First-principles data

Q: What does r2SCAN+rVV10 give for trigonal Ge2Sb2Te5?
A: The V/N is 30 Å³ per atom.

Q: What does HSE06 + spin-orbit coupling give for ScNiP in #62?
A: The intrinsic carrier density at 300 K is 2.1e+19 cm⁻³, the intrinsic carrier density at 600 K is 5.8e+19 cm⁻³ and the intrinsic carrier density at 900 K is 1.2e+20 cm⁻³.

Task: estimate the r2SCAN + spin-orbit coupling result for p-type transport in MgIn2GeN4 in #121 (remark: The undoped crystal's own electrons and holes change the coefficient by 10 μV/K or more up to 10¹⁸ per cm³ at 900 K, and the second set's often at heavier doping and lower temperature too. Those values hang on the gap, and on giving electrons and holes the same relaxation time. r2SCAN usually makes a gap too narrow. HSE06 gives these bands a gap of 1.94 eV).
Answer: Seebeck coefficient (1e+18 cm⁻³ doping, 600 K) 732 μV/K, Seebeck coefficient (1e+19 cm⁻³ doping, 600 K) 535 μV/K, Seebeck coefficient (1e+20 cm⁻³ doping, 600 K) 342 μV/K and Seebeck coefficient (1e+21 cm⁻³ doping, 600 K) 180 μV/K

Q: What does r2SCAN and r2SCAN+rVV10 give for Ca4GeSe5 in #79?
A: The ordinary refractive index is 2.537 and the refractive index for light polarized along the c axis is 2.540.

Q: What does r2SCAN + spin-orbit coupling give for electrons in Ag2MgInF7 in Imma?
A: The highest power factor normalised by the relaxation time at 300 K is 3.0 ×10¹⁰ W/(m K² s), the highest power factor normalised by the relaxation time at 600 K is 8.4 ×10¹⁰ W/(m K² s) and the highest power factor normalised by the relaxation time at 900 K is 15 ×10¹⁰ W/(m K² s).

Task: estimate the r2SCAN+rVV10 and r2SCAN result for CuPt-ordered In2AsP in R3m.
Answer: position of the strongest infrared absorption band 293 cm⁻¹, intensity of the strongest infrared line 560 km/mol, IR intensity summed over all modes 1265 km/mol and maximum polar-mode LO frequency ωLO 329 cm⁻¹

Task: estimate the HSE06 + spin-orbit coupling result for p-type transport in Ti2SnO6 in #162.
Answer: Seebeck coefficient (1e+18 cm⁻³ doping, 900 K) 799 μV/K, Seebeck coefficient (1e+19 cm⁻³ doping, 900 K) 601 μV/K, Seebeck coefficient (1e+20 cm⁻³ doping, 900 K) 404 μV/K and Seebeck coefficient (1e+21 cm⁻³ doping, 900 K) 217 μV/K

Q: What does r2SCAN+rVV10 give for Ba3YInS6 in #167 (remark: without LO-TO splitting)?
A: The top zone-centre optical mode is 317 cm⁻¹.